Calculated properties

compound & symmetry & case & functional & remark & result \\
\hline
the sublimation Mg2(thd)2(dmamp)2(s) → Mg2(thd)2(dmamp)2(g) & - & molecular crystal, space group P-1, 1 formula unit per primitive cell & PBE0-D4//rev-vdW-DF2 & the same calculation in rev-vdW-DF2 missed its lab check on differences between like compounds & static sublimation energy (no vibrations) 139.8 kJ/mol; sublimation enthalpy at 298 K (estimated as the static energy minus 2RT) 134.8 kJ/mol; D4 dispersion part of the static sublimation energy 174.9 kJ/mol \\
wurtzite aluminum nitride & P6$_{3}$mc, hexagonal & silicon replacing aluminum, charge 0, spin 1/2, about Cs symmetry, nucleus: N with 1 Si at 1.81 Å and 3 Al at 1.90 to 1.92 Å, 1.81 Å from the atom with the most spin & DFT-HSE06 & this charge is never the stable one & principal ¹⁴N hyperfine value (smallest in size) 35.8 MHz; principal ¹⁴N hyperfine value (middle in size) 36.0 MHz; principal ¹⁴N hyperfine value (largest in size) 39.8 MHz; core-polarization part of the isotropic ¹⁴N hyperfine coupling -0.42 MHz \\
the reaction NH3* + O* → NH2* + OH* on N/Ti-terminated TiN(100) & - & - & harmonic transition-state theory on optB88-vdW//rev-vdW-DF2 & the same calculation in rev-vdW-DF2 missed its lab check on barriers; a lower minimum lies just before the saddle; no saddle was found on the path & log10 of the forward rate constant in s⁻¹ (200 °C, per site at unit coverages) 11.9; log10 of the forward rate constant in s⁻¹ (300 °C, per site at unit coverages) 12.2; log10 of the forward rate constant in s⁻¹ (400 °C, per site at unit coverages) 12.3 \\
In-Ga-Zn oxide (amorphous, 2:1:2 metal atomic ratio) & - & O atom (bonded to 1 In, 1 Ga and 2 Zn; 3.55 Å from the defect) at interstitial H (charge -1; as a hydroxyl; nearest metals Ga at 2.5 Å, Ga at 2.6 Å, Zn at 2.7 Å, Zn at 2.7 Å and Zn at 3.0 Å) & HSE06 on r2SCAN geometries & such values missed their lab check; a learned potential made the glass; it may ionize in a larger cell; metals trap two of the electrons, and in HSE06 such forms are almost never as stable as charge +1; includes a lasting rearrangement of the glass; the sign means little, as η is near 1 & quadrupole coupling C_Q of ¹⁷O -2.22 MHz \\
cubic Al$_{3}$Sc (scandium trialuminide) & Pm-3m, cubic & sulfur in an interstitial position & RPBE & not checked against measurements; a host atom left its site as it relaxed; may not be converged with the cell's size & formation energy relative to that of S's most stable site (extreme Al-rich limit, where a native defect costs no energy) 1.62 eV; formation energy relative to that of S's most stable site (extreme Sc-rich limit, where a native defect costs no energy) 1.96 eV; formation energy relative to that of S's most stable site (chemical potentials midway between their two extremes) 1.59 eV \\
O-covered Mo(110) (0.50 ML, threefold sites, 2×1) & - & Co atom (bonded to 7 C) of intact adsorbed CoCp(CO)2, at a coverage of 0.89/nm² & r2SCAN+rVV10 & - & shortest bond length Co-C 1.78 Å; longest bond length Co-C 2.09 Å; height above the adsorbate-free surface's top heavy atom 1.5 Å \\
amorphous indium gallium oxide with an atomic In:Ga ratio of 1:1 & - & O atom (bonded to 3 In and 1 Ga at 1.93 to 2.55 Å), defect-free quenched configuration #1 & r2SCAN with semicore states & such values missed their lab check; a learned potential made the glass & quadrupole coupling C_Q of ¹⁷O 2.65 MHz \\
the aqueous conversion of [Ga(HCO3)(OH)(H2O)4]⁺ (octahedral, singlet, ligand bound by 1 O, protonated at O) to [Ga(CO3)(H2O)4]⁺ (octahedral, singlet, ligand bound by 2 O) & - & balanced by liquid water; ligand, in any protonation state: carbonate & ωB97M-V/SMD//B3LYP-D4 with no outer waters & not checked against measurements & standard Gibbs energy change at 25 °C 12.0 kJ/mol \\